Calculated properties

Fe2PtPd [P4/mmm], (110) surface, 7.6 Å film by HISS → calculated energy band gap 0.00 eV
YAgS2 (11-20) surface [P3m1], 10.0 Å thick film by vdW-DF3-opt1 → ionization potential (IP) 5.27 eV
Cd4ZnS4Te [I-4m2], (100) surface, 6.2 Å film by BEEF-vdW → conduction band minimum below the vacuum level 4.30 eV
ordered Sn0.25Si0.75 [Pmmn], neutral Si on the Sn site, supercell size: 32 atoms by WC → calculated largest energy gap near the Fermi level 0.278 eV, calculated gap between the highest occupied and lowest unoccupied levels 0.278 eV
MnFe7 [Cmmm], (010) surface, 5.9 Å film by r²SCAN (remark: doubtful: the cell isn't fully relaxed) → WF 4.81 eV
MgHf2S4 (001) surface [C2/m], 16.4 Å thick film by GGA-PBEsol → calculated energy band gap 0.00 eV
Cu3Au-type Mn3Sb (111) surface, 8.7 Å thick film by r²SCAN → WF 4.17 eV
Fe3Ga2Si4 [Cmcm] by r²SCAN → cell volume per atom 12.3 Å³ per atom
CdZnGe2O6 [C2/c] by GGA-PBEsol → Debye temperature from elastic constants 366.6 K
Au5Ag [P4/mmm] by r²SCAN → electronic DOS in a window of about ±0.4 eV centered on the Fermi energy 0.279 states/eV per atom
CoNi3 (110) surface [P4/mmm], 6.9 Å thick film by vdW-DF2 → WF 4.59 eV
MgCd3Zn2Se6 [Cm], S atom occupying a Se lattice site (site 4 of 6), on 1 of 18 sublattice sites by TM (remark: doubtful: it includes the strain energy of another functional's geometry) → energy of substitution -0.32 eV